Calculated properties

We ran rev-vdW-DF2 on P [Cmce] (black-phosphorus-type structure, axes a < c < b, in tension along [001], other stresses relaxed) (remark: not checked against measurements) and found that its engineering strain at the peak of the tensile stress–strain curve is 30 %.
We ran GGA-PBEsol on AlSb [No. 216] (tensile loading in the [110] direction, uniaxial stress state) (remark: not checked against measurements) and found that its engineering strain at the peak of the tensile stress–strain curve is 17.5 %.
We ran r²SCAN on TiB2 [No. 191] (AlB2-type, uniaxial tension along [0001], other stress components relaxed) (remark: not checked against measurements; in r2SCAN an instability sets in before the peak) and found that its engineering strain at the peak of the tensile stress–strain curve is 32.5 %.
We ran r²SCAN on NaCl [No. 225] (tensile loading in the [111] direction, uniaxial stress state) (remark: not checked against measurements; in r2SCAN an instability sets in before the peak) and found that its engineering strain at the peak of the tensile stress–strain curve is 52.5 %.
When Mo2C [No. 60] (ζ-Fe2N-type, axis choice a < c < b, pulled along [100] under uniaxial-stress conditions) is calculated with RPBE (remark: not checked against measurements), the engineering strain at the peak of the tensile stress–strain curve is 14 %.
When Ti2AlC [No. 194] (MAX phase, tensile loading along [2-1-10] under uniaxial-stress conditions) is calculated with r²SCAN (remark: not checked against measurements), the engineering strain at the peak of the tensile stress–strain curve is 20 %.